orthorhombic Hf1 Si2 (space group Cmcm), 0.2 atomic percent excess silicon by RPBE + transition-state theory with r²SCAN vibrations (remark: the same calculation in r2SCAN missed its lab check on diffusion in compounds; a lower path may exist) → Arrhenius activation energy of the b-axis net-transport diffusion coefficient (not the tracer one) of Hf at 300 °C 5.88 eV, log10 of the mass-transport (non-tracer) diffusion coefficient of Hf along the b axis in cm²/s at 100 °C -79.0, log10 of the mass-transport (non-tracer) diffusion coefficient of Hf along the b axis in cm²/s at 300 °C -51.3, log10 of the mass-transport (non-tracer) diffusion coefficient of Hf along the b axis in cm²/s at 400 °C -43.6
1T-HfS2 (space group P-3m1), Al on Hf's site, with the pure elements as reservoirs by r²SCAN+rVV10 with HSE06 band edges (remark: not checked against measurements) → formation energy ΔEf with the Fermi level at the center of the bandgap 2.89 eV, stable charge state q at midgap EF -1 e
gas-phase reaction Mg(NMe2)2 → MgH(NMe2) + MeN=CH2 by transition-state theory on PBE0-D3(BJ) (remark: not checked against measurements; the saddle lies below the separated products) → lg(k∞/s⁻¹) at T = 200 °C 0.4, lg(k∞/s⁻¹) at T = 300 °C 2.7, lg(k∞/s⁻¹) at T = 400 °C 4.4
low-density non-crystalline InGaZnO₄ (mass density 5.24 g/cm³), Zn atom (neighbours O at 1.96, 1.99, 2.03 and 2.05 Å; nearest metal In at 3.16 Å; 2.34 Å from the defect) at an O vacancy (charge +2; the missing O was bonded to 2 In and 2 Zn; nearest metals Zn at 2.3 Å, In at 2.5 Å, Zn at 3.1 Å, Ga at 3.3 Å and In at 3.3 Å) by DFT-r2SCAN (remark: not checked against measurements; a learned potential made the glass; without the cell's charged background, about 0.2 eV higher per unit of positive charge; with the core hole its sign may differ) → initial-state contribution to the Zn 1s binding energy shift from the average over Zn atoms in the defect-free film 0.66 eV, Zn 1s BE shift (initial state only, same atom, defective minus pristine) 0.62 eV
gas-phase reaction Ru(dmbd)(CO)2 + SiH3NHSiH3 → RuH(N(SiH3)2)(dmbd)(CO)2, second reactant: a molecular model of an imide bridge; surface modeled: silicon nitride; dmbd: 2,3-dimethylbutadiene by ωB97X-D3(BJ) (remark: the new group bends back onto the metal, which a surface may not allow) → reaction entropy change ΔS at 298 K and a pressure of 1 bar -204.4 J/(mol K), zero-point energy correction to the reaction enthalpy 0.9 kJ/mol
Si-terminated PtSi(011) slab (axes b < a < c) carrying adsorbed SiCl₃CH₃ by r²SCAN+rVV10//rev-vdW-DF2 (remark: the same calculation in rev-vdW-DF2 missed its lab check) → chemisorption or physisorption energy (negative if bound) -0.45 eV, energy of formation from CH₄(g), SiH₄(g), HCl(g) and H₂(g) -2.94 eV
Cl in place of Ni at the Σ = 5 (310) symmetric tilt grain boundary (tilt axis [001]) in fluorite NiSi₂, solute in place of a boundary-plane Ni atom, 1 per 0.92 nm² by DFT-r2SCAN (remark: not checked against measurements; the solute relaxes over 1 Å off that site) → ΔE_seg from a substitutional site in bulk NiSi₂ (negative = attractive) -2.99 eV
gas-phase reaction GeCp2 → GeCp + Cp by a collision-limit estimate on ωB97M(2)//PBE0-D3(BJ) (remark: not checked against measurements) → log₁₀ of the upper-bound high-pressure-limit rate coefficient in s⁻¹ at 200 °C -11.9, log₁₀ of the upper-bound high-pressure-limit rate coefficient in s⁻¹ at 300 °C -6.4, log₁₀ of the upper-bound high-pressure-limit rate coefficient in s⁻¹ at 400 °C -2.5
gas-phase dissociation ZrCl3(OMe) → ZrCl3 + OCH3 by PBE0-D3(BJ)//ωB97X-D3(BJ) (remark: not checked against measurements) → dissociation energy at 0 K 4.82 eV
mono-Br-terminated Si(111), one Br per top-layer Si, etch step (*Si)3SiBr + Br(g) → (*Si)2SiBr2 + *Si• (Br• breaking the Si-Si back bond), surface unit cell of 1.15 nm² by rev-vdW-DF2//r²SCAN+rVV10 (remark: r2SCAN+rVV10 missed its lab check on barriers; a higher saddle may lie on the way; a lower path may exist; its electronic state is in doubt; semilocal DFT tends to lower or remove radicals' barriers; the saddle covers only part of the step; without the halogen atom's spin-orbit coupling) → energy of the TS referenced to the separated reactants 1.67 eV
gaseous WOF⁻, anion of: fluorooxotungsten by ωB97M-V//ωB97X-D3(BJ) (remark: a ground state's spin is unsure) → GS spin multiplicity 3
AlN (space group P63mc), ordered alloy with As on 1 of 8 N sites, wurtzite structure, neutral Al8N7As cell of symmetry P3m1, in shear on (10-10) along [-12-10], other stresses relaxed by DFT-r2SCAN (remark: on a k-mesh that may miss the band edges) → calculated bandgap Eg under 0% shear deformation (lowest empty minus highest filled level, zero when the guest atom adds free electrons or holes) 2.54 eV, calculated bandgap Eg under 1.4% shear deformation (lowest empty minus highest filled level, zero when the guest atom adds free electrons or holes) 2.47 eV, calculated bandgap Eg under 3.5% shear deformation (lowest empty minus highest filled level, zero when the guest atom adds free electrons or holes) 2.37 eV, calculated bandgap Eg under 7% shear deformation (lowest empty minus highest filled level, zero when the guest atom adds free electrons or holes) 2.19 eV, calculated bandgap Eg under 10.5% shear deformation (lowest empty minus highest filled level, zero when the guest atom adds free electrons or holes) 2.03 eV, calculated bandgap Eg under 14% shear deformation (lowest empty minus highest filled level, zero when the guest atom adds free electrons or holes) 1.92 eV
substitutional carbon defect (C_Si) near the SiO₂-on-SiC interface (4H polytype, (1-100) plane), 2.8 Å inside the 4H-SiC as measured from interface 1, site with 4 bonds to C by DFT-HSE06 (remark: one site in one model; one charge is only metastable; not converged with the cell's size; this method missed its lab check) → ε(-1/-2) − E_VBM, a-SiO₂ 5.51 eV, conduction band minimum of amorphous SiO₂ minus the (-1/-2) charge transition level 1.96 eV
bare (001) surface of C54-TiSi₂, O atom (in OH; bonded to H, and to Si and Ti of the surface; donating an H bond to O) of reacted H2O2 (split into OH (on Ti) and OH (on Si and Ti)), adsorbed at an areal density of 0.64/nm² by r²SCAN ΔSCF on r²SCAN+rVV10 geometries (remark: its lab check passed, but had no case like this; the thin slab distorts; the surface is metastable, as it has a lower form; other products may be lower) → Fermi-referenced O 1s XPS binding energy calibrated to a single measured peak 532.31 eV
tetragonal F2 Mg1 (space group P4₂/mnm), (101) cleavage, rutile phase, fluorine termination on both faces, cut through a 1.00 Å interlayer gap by DFT-r2SCAN → unrelaxed E_sep (opening δ = 0.15 Å) 0.106 J/m^2, unrelaxed E_sep (opening δ = 0.3 Å) 0.335 J/m^2, unrelaxed E_sep (opening δ = 0.41 Å) 0.529 J/m^2, unrelaxed E_sep (opening δ = 0.45 Å) 0.600 J/m^2, unrelaxed E_sep (opening δ = 0.6 Å) 0.858 J/m^2, unrelaxed E_sep (opening δ = 0.8 Å) 1.161 J/m^2
Si vacancy near the interface of HfO2/SiO2 on Si0.75Ge0.25(001) strained to Si, 1.7 Å into the Si0.75Ge0.25 from interface 1, the upper (001) face of Si0.75Ge0.25 against SiO2, at a site bonded to 1 Ge + 3 Si, Fermi level at the VBM of Si0.75Ge0.25, against Si by HISS (remark: one site in one model; a nearby site is lower; a lower state of another sort isn't counted; includes a wider rearrangement of the stack; not converged with the cell's size; not checked against measurements) → formation energy of the defect with charge q = -2 5.49 eV
gaseous SiCl(OMe), name: chloro(methoxo)silicon by CCSD(T)//ωB97X-D3(BJ) (remark: not checked against measurements) → vertical IE 9.80 eV, adiabatic ionisation potential (AIP) 9.15 eV, adiabatic electron affinity EA_ad 0.41 eV, anion vertical detachment energy 0.87 eV
layered hexagonal AlN (layers constrained to be planar) co-doped with 2.08% Be on the cation sublattice and 2.08% O on the anion sublattice, fully relaxed, single Al₄₇BeN₄₇O SQS by r²SCAN+rVV10 → volume per cation 19.30 Å3, c/a ratio 1.256
pristine W(110), reaction HfCl4 → HfCl3* + Cl* at a full inhibitor layer of trimethoxy(propyl)silane (bound by Si(nPr)(OMe)3 → SiC5H13O2* + CH2O* + ½ H2; 2.0 per nm²), 1.48 nm² surface unit cell by optB88-vdW//r²SCAN+rVV10 (remark: not checked against measurements; a lower path may exist; the inhibitors move aside, over an unknown barrier; the top may be a constrained point on the way into the layer) → transition-state energy referenced to the reactants at infinite separation -0.53 eV, ΔETS, inhibited minus uninhibited surface, each at its best site 1.92 eV
Se-substitutional C in freestanding ML 1T-ZrSe₂ by rev-vdW-DF2 (remark: depends on the cell's size; a carrier spreads over the cell; not checked against measurements) → formation energy when neutral (from graphite and solid Se) 3.74 eV
bulk crystalline CuCl₂ (space group C2/m), etch reaction CuCl2(s) + CH3OH(g) → CuCl(OCH3)(g) + HCl(g) by r²SCAN+rVV10 → total reaction energy per atom removed 2.55 eV
Ga-doped polar orthorhombic Hf₀.₅Zr₀.₅O₂ (Pca2₁) with Ga on 6.25% of cation sites and charge-compensating vacancies on 1.56% of O sites, (001) layer under equibiaxial strain of +1%, one Hf₁₅Zr₁₅Ga₂O₆₃ special quasi-random cell, domain-wall-free polarization reversal through the tetragonal phase by r²SCAN+rVV10 (remark: not checked against measurements; the tetragonal structure is distorted) → energy barrier for polarization reversal 41.7 meV per formula unit, energy of the polarization-reversed state with respect to the starting state, for a fixed dopant arrangement 32.6 meV per formula unit, half of the polarisation reversal 2P_s along the c-axis 41.1 μC/cm2
tetragonal Ge1 Si3 (space group P-4m2), Re_{Si}, ordered alloy, 4-fold Si-coordinated 1c site, mean host bond length 2.36 Å by DFT-r2SCAN (remark: the spin is unsure) → no. of unpaired e⁻ (charge 0) 1, no. of unpaired e⁻ (charge -1) 0.0, Re local moment for q = 0 (PAW sphere) 0.76 μB
gas-phase dissociative electron attachment e⁻ + ZrMeF2 → ZrMeF⁻ + F by B2GP-PLYP-D3(BJ)//ωB97X-D3(BJ) (remark: not checked against measurements; spin-contaminated) → Eth (thermochemical, 0 K) 6.18 eV
Rh_6 cluster on the clean GaN(10-10) surface, lowest-energy isomer identified, without surface reaction by r²SCAN+rVV10 (remark: this method missed its lab check; a larger cell may hold a lower, longer shape; the flat form isn't level) → Eb/n relative to isolated adatoms (positive = attractive) 1.14 eV, energy cost of splitting off one atom as an isolated adatom 1.48 eV, energy per metal atom referenced to the bulk phase of the metal 1.50 eV, average binding energy per atom of the supported cluster, free-atom reference (positive = bound) 4.28 eV, dissociation energy into adsorbed 4-atom and 2-atom clusters 1.94 eV, dissociation energy into adsorbed 3-atom and 3-atom clusters 2.14 eV
the gas-phase ion-pair formation e⁻ + GaH(NH3) → GaH⁻ + NH3⁺ + e⁻ by CCSD(T)//ωB97X-D3(BJ) (remark: not checked against measurements) → Eth (thermochemical, 0 K) 10.39 eV
amorphous In-Zn oxide (In:Zn = 5:1), O atom (bonded to 1 In and 2 Zn; 2.85 Å from the defect) at interstitial H (charge -1; as H on metal; nearest metals In at 1.9 Å, In at 2.3 Å, Zn at 2.6 Å, Zn at 2.9 Å and In at 3.2 Å) by DFT-r2SCAN (remark: not checked against measurements; a learned potential made the glass; usually not the lowest form at this charge; without the cell's charged background, about 0.2 eV higher per unit of positive charge; with the core hole its sign may differ) → initial-state contribution to the O 1s binding energy shift from the average over O atoms in the defect-free film -0.61 eV, O 1s BE shift (initial state only, same atom, defective minus pristine) -0.07 eV
monoclinic HfO₂, Sn_{Hf}-V_{O}, 3-coordinate O site, mean O–Hf bond length 2.08 Å, spin-only moments 1 μB (charge +1) and 0 μB (charge 0) by DD-r²SCAN (remark: one charge is never the lowest (negative U); such values missed their lab check) → Eem for electron capture at q = +1 (vertical, if radiative) 1.91 eV, Franck-Condon photoionization energy for electron release from charge 0 4.73 eV
gas-phase EI fragmentation As(O)H₂ + e⁻ → [AsH₂]⁺ + O + 2e⁻ by B2GP-PLYP-D3(BJ)//ωB97X-D3(BJ) (remark: not checked against measurements) → Eth (thermochemical, 0 K) 12.51 eV
SiF/TaSi₂(10-12) adlayer system with Si termination, 1.53 nm² surface supercell by r²SCAN+rVV10//rev-vdW-DF2 (remark: not checked against measurements) → adlayer formation energy per adsorbate at 0.7 nm⁻², from HF(g), SiH₄(g) and H₂(g) -1.83 eV, adlayer formation energy per adsorbate at 2.0 nm⁻², from HF(g), SiH₄(g) and H₂(g) -1.89 eV, adlayer formation energy per adsorbate at 3.9 nm⁻², from HF(g), SiH₄(g) and H₂(g) -1.85 eV, adlayer formation energy per adsorbate at 7.9 nm⁻², from HF(g), SiH₄(g) and H₂(g) -1.64 eV, adlayer formation energy per adsorbate at 9.8 nm⁻², from HF(g), SiH₄(g) and H₂(g) -1.46 eV
electron-induced dipolar dissociation of gaseous SiH₂I into I⁻ and SiH₂⁺ by r²SCAN-D4//ωB97X-D3(BJ) (remark: not checked against measurements) → Eth (thermochemical, 0 K) 8.51 eV
monoclinic Ga2 O3 (space group C2/m), isostructural with β-Ga2O3, a > c > b, 104° between a and c, shear plane (100), shear direction [00-1], remaining stresses relaxed by DFT-r2SCAN → E_strain at shear strain γ = 1.4% 0.5 meV atom⁻¹, E_strain at shear strain γ = 3.5% 3.3 meV atom⁻¹, E_strain at shear strain γ = 7% 13.5 meV atom⁻¹, E_strain at shear strain γ = 10.5% 30.2 meV atom⁻¹, E_strain at shear strain γ = 14% 53.7 meV atom⁻¹, E_strain at shear strain γ = 17.5% 83.3 meV atom⁻¹